With r2SCAN meta-GGA, we obtain for vanadium incorporated on the zinc sublattice in cubic zinc monosulfide (in its lowest form at each charge) (remark: not checked against measurements) a minimum principal component of the elastic dipole tensor for q = 0 (positive = expansive) of 1.4 eV, a middle principal value of the elastic dipole tensor Pij at q = 0 (positive = expands the crystal) of 1.4 eV and a largest principal value of the elastic dipole tensor in charge state 0 (positive for lattice expansion) of 4.1 eV.
With r2SCAN+rVV10, we obtain for the reaction O-AlEt2* + H2 → O-AlHEt* + C2H6 (co-reactant's ligand exchange; following O-H* + AlEt3 → O-AlEt2* + C2H6; the grafted Al is bonded to one O and one OH of the surface) on hydroxylated α-cristobalite SiO₂(101) (single silanols, 4.9 OH/nm²) (1.63 nm² cell) (remark: this method missed its lab check on barriers) a transition-state energy above the adsorbed reactants of 1.56 eV, a transition state energy ETS referenced to the non-interacting reactants of 1.49 eV and a back-reaction barrier from the surface-bound products of 1.36 eV.
Calculations on SiH₃ on Rh(211) precovered with C5HF6O2 (hfac) at 1.7 per nm² (1.78 nm² cell, hfac: hexafluoroacetylacetonate) with rev-vdW-DF2 (remark: this method missed its lab check on clean surfaces; an adsorbed state may be short-lived; a bond is so stretched that an adsorbate may be little more than its pieces; the layer has a lower arrangement that the search missed; the search may have missed a lower arrangement of the layer; the clean surface's cell may differ in width) yield an adsorption energy relative to that on the clean surface (positive = destabilized) of 0.05 eV.
Calculations on Co migration by the vacancy mechanism in TiSi [Pnma] (on Si's site, paired with a vacancy of Si, axes b < c < a) with PBEsol on r2SCAN geometries (remark: the same calculation in r2SCAN missed its lab check) yield a Q at fixed vacancy concentration of 2.47 eV.
Calculations on the gas-phase silylation Ni(tmeda)Cl2 + SiHCl3 → Ni(SiCl3)(tmeda)Cl + HCl (tmeda: tetramethylethylenediamine) with transition-state theory with Eckart tunneling on ωB97M-V//ωB97X-D3(BJ) (ωB97X-V for some structures) (remark: not checked against measurements) yield a log10 k_HPL at 100 °C (k in cm³/molecule/s) of -33.6, a log10 k_HPL at 200 °C (k in cm³/molecule/s) of -29.8, a log10 k_HPL at 300 °C (k in cm³/molecule/s) of -27.3 and a log10 k_HPL at 400 °C (k in cm³/molecule/s) of -25.5.
With ωB97M-V/C-PCM//B3LYP-D4, we obtain for the aqueous-phase hydrolysis of the Si-N linkage by water in the Si(OH)₃-N(CH₃)SiH₃ cluster representing SiCN (3 further explicit waters, in pure water, associative path) (remark: this method missed its lab check) a Gibbs free energy of the reactant complex relative to the separated reactants at 25 °C of 13.7 kJ/mol, a free energy of the adduct intermediate relative to the isolated reactants at 25 °C of 83.6 kJ/mol, a ΔG‡ of TS2 (Si–N scission with 3 H transfers, 25 °C) measured from the separated reactants of 90.4 kJ/mol and a ΔGPC relative to isolated reactants (T = 25 °C) of -22.7 kJ/mol.
With HSE06 ΔSCF on r2SCAN geometries, we obtain for a Zn atom (with a share of the trapped electrons; neighbours O at 2.03, 2.04 and 2.04 Å; nearest metal In at 2.77 Å; 2.45 Å from the defect) at interstitial H (charge -1; as a hydroxyl; nearest metals Zn at 2.4 Å, Zn at 2.4 Å, Zn at 2.5 Å, Zn at 2.8 Å and In at 2.9 Å) in amorphous multicomponent oxide with In, Ga and Zn cations in a mole ratio of 1:1:2 (remark: not checked against measurements; a learned potential made the glass; it may ionize in a larger cell; metals trap two of the electrons, and in HSE06 such forms are almost never as stable as charge +1; includes a lasting rearrangement of the glass; without the cell's charged background, about 0.2 eV higher per unit of positive charge) a ΔBE(Zn 2p) relative to the Zn mean in the defect-free film of -0.47 eV.
With RPBE on r2SCAN geometries, we obtain for vacancy-assisted gold migration in hexagonal niobium(III) nitride [P6̄m2, #187] (on N's site, paired with a vacancy of N) (remark: not checked against measurements; the host rearranges differently round the pair and the lone vacancy) an impurity–vacancy binding energy (positive if attractive) of 0.90 eV.
Calculations on a shorted capacitor of wurtzite Al0.67Sc0.33N (0001) between Ti-ended TiN(111) electrodes (8 cation planes thick, ordered alloy with zigzag chains of the rarer cation, rock-salt TiN strained to fit the film, single domain, with Y in place of all the outermost cations at its top interface, polarized away from the top interface, at the interface that the polarization points toward) with r2SCAN+rVV10 (remark: not checked against measurements; the electrode is strained by up to 5.6%) yield a surface density of contacts between the film's Sc and the electrode's Ti of 25.3 per nm², a minimum distance between Sc in the film and Ti in the electrode of 2.78 angstrom, an interatomic distance averaged over Sc(film)···Ti(electrode) contacts of 3.69 angstrom, a surface density of contacts between the film's Al and the electrode's Ti of 21.7 per nm², a minimum distance between Al in the film and Ti in the electrode of 3.01 angstrom and an interatomic distance averaged over Al(film)···Ti(electrode) contacts of 3.03 angstrom.
Calculations on SiMe2(NMe2)2 adsorbed on bare monoclinic HfO2(001) (coverage 0.95 per nm², intact) with r2SCAN+rVV10 in VASP (remark: not checked against measurements; the surface is metastable, as it has a lower form; a bond of the surface opens) yield an adsorption energy (negative if bound) of -2.13 eV.
With r2SCAN meta-GGA, we obtain for a Zn atom (bonded to 4 O; 3.45 Å from the defect) at an O vacancy holding one H (charge +1; as H on metal; the missing O was bonded to 1 In and 3 Zn; nearest metals Zn at 2.0 Å, Zn at 2.2 Å, In at 2.6 Å, Zn at 2.7 Å and Zn at 3.2 Å) in In-Zn-O in the amorphous phase (In:Zn at. ratio 1:5) (remark: such values missed their lab check; a learned potential made the glass) a zinc-67 quadrupolar coupling C_Q of 11.0 MHz and an asymmetry ηQ of the quadrupole coupling tensor of 0.20.
With ωB97M-V without VV10//ωB97X-D3(BJ), we obtain for gaseous MgCpCl (name: chloro(cyclopentadienyl)magnesium) (remark: not checked against measurements) a static electronic polarizability (αxx + αyy + αzz)/3 of 12.8 Å³.
With RPBE on r2SCAN geometries, we obtain for Be on Ta's site in Ta4N5 [I4/m] (remark: not checked against measurements) a Be impurity formation energy, referenced to bulk Be and bulk Ta of 1.18 eV.
Calculations on the previously adsorbate-free (110) face of rutile-structure GeO₂ in which 2 fluorine atoms take the place of each of 1.9 oxygen atoms per nm² (1.07 nm² cell) with HSE06//r2SCAN+rVV10 (remark: sensitive to the slab's thickness) yield a valence band edge of the top half of the slab, referenced to the vacuum level of -9.68 eV and a lowest unoccupied state in the upper half of the slab, referenced to the vacuum level of -5.52 eV.
Calculations on the sublimation In2(C5H10N)2(Me)4(s) → In2(C5H10N)2(Me)4(g) (C5H10N has SMILES [NH-]C1CCCC1) (molecular crystal, space group P21, hypothetical packing copied from the Al analogue) with r2SCAN+rVV10//rev-vdW-DF2 (remark: the same calculation in rev-vdW-DF2 missed its lab check on differences between like compounds; the real compound may be bridged, and far less volatile) yield an energy of sublimation in the static-lattice approximation of 133.9 kJ/mol and a heat of sublimation at 298 K of 128.8 kJ/mol.
With HSE06 hybrid DFT, we obtain for P on N's site beside a vacancy of N in free-standing monolayer h-BN (remark: depends on the cell's size; a lower bound, as the guest's own compounds aren't counted; not checked against measurements) an E_form (neutral), B-rich, P from black P of 5.45 eV and an E_form (neutral), N-rich, P from black P of 10.79 eV.
With r2SCAN meta-GGA, we obtain for the tungsten–aluminum complex (W_In–Al_In) in bixbyite diindium trioxide [Ia3̄, #206] (charge +3, on the In site with 6 O at 2.13 to 2.23 Å) (remark: such values missed their lab check) a ΔEB(O 1s) w.r.t. perfect bulk (initial-state approx., 1 atom, 1.1 Å from defect center) of 1.33 eV, a ΔEB(O 1s) w.r.t. perfect bulk (initial-state approx., 1 atom, 1.5 Å from defect center) of 1.91 eV, a ΔEB(O 1s) w.r.t. perfect bulk (initial-state approx., 1 atom, 2.3 Å from defect center) of 0.92 eV, a ΔEB(O 1s) w.r.t. perfect bulk (initial-state approx., 1 atom, 2.6 Å from defect center) of 0.90 eV, a ΔEB(O 1s) w.r.t. perfect bulk (initial-state approx., 1 atom, 2.8 Å from defect center) of 2.02 eV and an initial-state O 1s ΔBE referenced to the defect-free host (1 atom, distance to defect center 2.9 Å, algebraic minimum over 2 nonequivalent sites at that distance) of 1.47 eV.
Calculations on the tantalum–aluminum complex (Ta_Hf–Al_Hf) in ordered Hf₀.₅Zr₀.₅O₂ [Pc, #7] (an ordered alloy, in its lowest form at each charge) with r2SCAN meta-GGA (remark: not checked against measurements) yield a relaxation volume in charge state +1 with the Fermi level at the valence band maximum of -6.0 Å³ and a charge-state +1 relaxation volume, Fermi level pinned to the conduction band edge of -3.9 Å³.
With ωB97M-V/SMD//B3LYP-D4 with no outer waters, we obtain for [Pd(NO₃)₂(H₂O)₂] in water (square planar, singlet, ligand bound by 2 O; ligand, in any protonation state: nitrate) a Wiberg index of the palladium–oxygen bond to the ligand of 0.35 and a Pd–O(H2O) WBI of 0.33.
With HSE06 ΔSCF on r2SCAN+rVV10 geometries, we obtain for a C atom (in C2H5O; bonded to 3 H and C) of reacted EtOH (split into C2H5O (on C) and H (on C)) on unpassivated diamond (100) 2×1 with symmetric dimers (coverage 0.99 per nm²) (remark: other products may be lower) a C 1s binding energy (referenced to the vacuum level of the adsorbate-free surface, calibrated to one measured line) of 290.37 eV and a XPS chemical shift of C 1s from the substrate component of -0.63 eV.
With RPBE on rescaled r2SCAN geometries, we obtain for O bound to the Zr vacancy in hexagonal zirconium boride [P6/mmm, #191] (O next to 2 B, including the vacancy's formation, O taken from H2O with release of H2, removed Zr referred to the pure element) (remark: not checked against measurements) a solution energy without ZPE correction of 7.35 eV and an energy of dissolution (r2SCAN ZPVE included) of 7.15 eV.
With r2SCAN+rVV10, we obtain for Al_Ge point defect in unsupported puckered 2D GeS (remark: not checked against measurements) a formation energy when neutral (from fcc Al and diamond-structure Ge) of -0.70 eV.
With HSE06 on r2SCAN geometries, we obtain for an O atom (bonded to 3 In and 1 Zn at 2.19 to 2.27 Å) in amorphous multicomponent oxide with In, Ga and Zn cations in a mole ratio of 5:1:6 (defect-free, quenched sample 7) (remark: such values missed their lab check; a learned potential made the glass) a ¹⁷O C_Q of 3.16 MHz.
With r2SCAN+rVV10//rev-vdW-DF2, we obtain for the reaction Zr(CH3O)(MeCp)2(CH2)* → Zr(CH3O)(MeCp)2* + CH2* on Al-terminated D023-ZrAl3(110) (remark: this method puts whole depositions too far uphill) a ΔE of reaction with adsorbates at infinite separation of -0.11 eV.